| compound | symmetry | theory | remark | enthalpy of formation [eV per atom] |
|---|---|---|---|---|
| GePtS2Se2 | Imm2, #44 | r2SCAN | - | -0.39 |
| ZrTa3O6 | R-3, #148 | SevenNet-0 (machine-learned potential) | - | -2.66 |
| NaHgBiF6 | P3, #143 | SevenNet-l3i5 (machine-learned potential) | - | -2.22 |
| MgScIrPt | F-43m, #216 | LDA | - | -0.88 |
| HfPb2GeO8 | Immm, #71 | r2SCAN | - | -1.80 |
| SrCdZn2Sn | Imm2 | r2SCAN+rVV10+SOC | - | -0.31 |
| WNi2Cu | P4/mmm, #123 | PBEsol | - | -0.01 |
| InGa3Al2As6 | Pmm2, #25 | PET-OMAD-S (machine-learned potential) | - | -0.32 |
| KLi2Sb | R3m, #160 | BLYP | - | -0.69 |
| LuInN2 | I4_1/amd, #141 | PET-OMAD-S+D3(BJ) (machine-learned potential) | - | -0.85 |
| Pt2AgAu5 | I4/mmm, #139 | PET-OMAD-S (machine-learned potential) | - | 0.02 |
| ScNi6P4 | P-6m2, #187 | TPSS | doubtful: it includes the strain energy of another functional's geometry | -0.69 |